DFT results

formula & space group & system & theory & remark & result \\
\hline
niobium arsenide & I41md, No. 109 & (110)-oriented surface, 7.3-Å-thick slab & PBE & doubtful: it includes the strain energy of another functional's geometry & specific surface energy 1.81 J/m^2 \\
zirconium germanate & I-4m2, No. 119 & (100)-oriented surface, 7.6-Å-thick slab & HSE06 & - & theoretical lowest direct band-gap energy E_dir 4.755 eV \\
In5N4As & Imm2, No. 44 & - & PBE & - & density of states N(E) averaged over approximately EF ± 0.2 eV 0.098 states/eV per atom \\
CaMg2Sb2 & P-3m1, No. 164 & (10-11)-oriented surface, 17.7-Å-thick slab & rSCAN & doubtful: it includes the strain energy of another functional's geometry & specific surface energy 0.80 J/m^2 \\
Ga2AlAs3 & P3m1, No. 156 & - & PBEsol & - & theoretical largest energy gap near the Fermi level 0.719 eV; theoretical energy separation between the highest filled and lowest empty states 0.719 eV \\
MgSnSb2 & R3m, No. 160 & neutral magnesium vacancy (V(Mg)), 28-atom supercell & r2SCAN+rVV10 & - & density of states N(E) averaged over approximately EF ± 0.4 eV 0.301 states/eV per atom \\
D024 HfPd3 & P63/mmc & (0001) surface, 7.0 Å film & r2SCAN & - & work function 4.95 eV \\
In5GaSe3Te2S & - & 2D form & revPBE & doubtful & IP 5.56 eV \\
ZrSSe & P3m1, No. 156 & 2D form, thickness of 5 layers & PBE+D3(BJ) & - & CBM effective mass 0.43 m_0 \\
KCo2In9 & P6/mmm, No. 191 & - & PBE & - & density of states N(E) averaged over approximately EF ± 0.4 eV 0.372 states/eV per atom \\
In3GaAs4 & R3m, No. 160 & iron dopant on a gallium site (Fe(Ga)), substitution level 1/4 & PBE & - & substitution energy E_sub 1.80 eV \\
KNaMg2F6 & P4/mmm & O substituting for F (2-fold site), 8.33% O & r2SCAN & - & unit-cell edge length a 3.940 Å; c 7.936 Å; mean dopant-site bond length (CN = 2) 1.994 Å; volume change per atom 1.137 % \\